Computed values

formula & case & theory & mean Born effective charge on Sn atoms [e] & mean Born effective charge on Hf atoms [e] & mean Born effective charge on O atoms [e] \\
\hline
monoclinic (P21/c) HfO2 with Sn on 6.25% of the cation sites & clamped to the polar phase's (001) plane at 0% biaxial strain, in its own lowest orientation, one quasi-random Hf30Sn2O64 cell & r2SCAN+rVV10 & 4.54 & 5.13 & -2.54 \\